Simulation summary

- Li3Mn2O5 in C2/m, No. 12: r²SCAN+U formation energy from the elements -2.16 eV/atom
- MnF2 in Pnma, No. 62: r²SCAN+U+rVV10 formation energy from the elements -2.88 eV/atom; vs measured: MnF2 (P42/mnm): formation enthalpy = -795.5 kJ/mol, or -2.748 eV/atom (298 K)
- Ba2Ir3B2 in P63/mmc, no spin: r²SCAN formation energy from the elements -0.39 eV/atom
- Ti2TaTc in P4mm: r²SCAN+rVV10 formation energy from the elements -0.27 eV/atom
- CoReO4 in Cmmm, No. 65: r²SCAN+U formation energy from the elements -1.66 eV/atom
- ordered Mg0.75Zn0.25S in P-43m, No. 215: r²SCAN formation energy from the elements -1.47 eV/atom
- KSb(BF4)F3 in Pmn21: PBE formation energy from the elements -2.70 eV/atom
- NaSb(BF4)F3 in Pmn21, No. 31: PBE formation energy from the elements -2.67 eV/atom
- AcAgSe2 in I4/mcm: r²SCAN+rVV10 formation energy from the elements -1.45 eV/atom
- Th2IrI2 in R-3m, No. 166: r²SCAN+rVV10 formation energy from the elements -1.28 eV/atom
- SnSiO3 in Pm-3m, No. 221: PBE formation energy from the elements -1.69 eV/atom
- LiMn2Ge2 in I4/mmm, No. 139: r²SCAN formation energy from the elements -0.16 eV/atom
- Li2FeSiO4 in Pmn21: r²SCAN formation energy from the elements -2.37 eV/atom
- BaMn2AsO6 in Cm: r²SCAN formation energy from the elements -2.04 eV/atom
- GdRu4Si4 in P4/nmm, No. 129: r²SCAN formation energy from the elements -0.82 eV/atom
- HfGeSe in P4/nmm, No. 129: PBE formation energy from the elements -0.93 eV/atom
- MgAu in Fd-3m, No. 227: PBE formation energy from the elements -0.43 eV/atom
- LiMnF4 in P-1, No. 2: r²SCAN+U formation energy from the elements -2.89 eV/atom
- Na2Ag2F9 in C2/m, No. 12: r²SCAN formation energy from the elements -1.69 eV/atom
- KEuOs4P4 in P4/mmm, No. 123: r²SCAN formation energy from the elements -0.63 eV/atom
- Li3BN2 in C2/c, No. 15: r²SCAN+rVV10 formation energy from the elements -0.96 eV/atom; vs measured: Li3BN2 (phase not stated): formation enthalpy = -534.5 kJ/mol (298 K, oxide melt solution calorimetry)
- YMnPt in Imma, No. 74: r²SCAN formation energy from the elements -0.83 eV/atom
- Ta3CN in P3m1, No. 156: r²SCAN formation energy from the elements -0.83 eV/atom
- LaZrSn in I4/mmm, No. 139: PBE formation energy from the elements -0.56 eV/atom